Computed values

crystal & symmetry & case & functional & remark & out-of-plane expansion at the sheet [Å] \\
\hline
Al & Fm-3m & cleavage through a sheet of Hf on Al sites in the (111) plane, 3.63 Hf per nm² or 1 per 4 primitive cells of the plane, neutral cell, cut between atomic planes 2.30 Å apart, with Hf in the crystal before cleaving & DFT-r2SCAN & estimated from the stress that remains & 0.21 \\